DFT results

PBEsol+DMFT run on Ta5Ru [C2/m] finished: largest lasting moment of a d shell in the paramagnet = 0.000 μB, largest instantaneous moment of a d shell = 1.508 μB, mass enhancement of the quasiparticles = 1.013
PBEsol+DMFT run on Sn2Mn2Ba [I4/mmm], under +0.75% shear between [100] and [001] finished: largest lasting moment of a d shell in the paramagnet = 3.763 μB, largest instantaneous moment of a d shell = 3.852 μB
PBEsol+DMFT run on Cu4AgNb [F-43m] finished: largest lasting moment of a d shell in the paramagnet = 0.243 μB, largest instantaneous moment of a d shell = 1.854 μB, mass enhancement of the quasiparticles = 1.125
PBEsol+DMFT run on PtRuSc2 [P4/mmm] finished: largest lasting moment of a d shell in the paramagnet = 0.000 μB, largest instantaneous moment of a d shell = 1.420 μB, mass enhancement of the quasiparticles = 1.015
PBEsol+DMFT run on Ga3ZnTi2 [R-3m] finished: largest lasting moment of a d shell in the paramagnet = 0.241 μB, largest instantaneous moment of a d shell = 1.671 μB, mass enhancement of the quasiparticles = 1.238
PBEsol+DMFT run on Nb3Se2 [I4/mmm] finished: largest lasting moment of a d shell in the paramagnet = 0.074 μB, largest instantaneous moment of a d shell = 1.726 μB, mass enhancement of the quasiparticles = 1.104
PBEsol+DMFT run on Ti2HfS3Se3 [P3m1] finished: largest lasting moment of a d shell in the paramagnet = 0.032 μB, largest instantaneous moment of a d shell = 1.446 μB
PBEsol+DMFT run on Al3Ru2In [P4/mmm] finished: largest lasting moment of a d shell in the paramagnet = 0.070 μB, largest instantaneous moment of a d shell = 1.372 μB, mass enhancement of the quasiparticles = 1.095
PBEsol+DMFT run on Pt4VMnHf2 [Cmmm], with the lattice vectors of Mo2MnVPt4 finished: largest lasting moment of a d shell in the paramagnet = 3.107 μB, largest instantaneous moment of a d shell = 3.355 μB
PBEsol+DMFT run on quaternary Heusler MnCoNiSn [F-43m] finished: largest lasting moment of a d shell in the paramagnet = 3.611 μB, largest instantaneous moment of a d shell = 3.747 μB
PBEsol+DMFT run on Fe3Si [Fm-3m], -1.2% uniaxial strain along [110] finished: largest lasting moment of a d shell in the paramagnet = 2.349 μB, largest instantaneous moment of a d shell = 2.614 μB
PBEsol+DMFT run on CuO (cupric oxide) [I41/a], with the lattice vectors of AgO finished: largest lasting moment of a d shell in the paramagnet = 0.024 μB, largest instantaneous moment of a d shell = 0.883 μB